{"formula": "hexagonal Y2Ni17", "xc": "DFT-r2SCAN", "V/N [Å³/atom]": 12.2}
{"formula": "Ti6TlB11", "sg": "Cmmm", "xc": "DFT-r2SCAN", "remark": "the magnetic order is undecided", "maximum atomic magnetic moment μ_max [μB]": 0.20, "saturation magnetisation μ_0M_s [T]": 0.01, "Fermi-level spin polarization magnitude [%]": 10, "FM stabilisation energy against the most favourable competing order [meV per magnetic atom]": 0.0}
{"formula": "N4 Sc1 Zr2", "sg": "I-42d, no. 122", "case": "(110) facet", "xc": "DFT-r2SCAN", "specific surface energy [J/m²]": 0.99}
{"formula": "Co7 Ge8 Nb8", "sg": "F-43m, no. 216", "xc": "DFT-r2SCAN", "remark": "the magnetic order is undecided", "maximum atomic magnetic moment μ_max [μB]": 0.14, "saturation magnetisation μ_0M_s [T]": 0.03, "Fermi-level spin polarization magnitude [%]": 59}